| Crystal | Space group | Functional | Result |
|---|---|---|---|
| SnHfSi2O8 | C2/m | HSE06 | theoretical band gap 4.74 eV |
| trigonal Pd2Tl3 | P-3m1 | HSE06 | lowest optical phonon at the zone centre (negative if imaginary) 59.02 cm⁻¹ |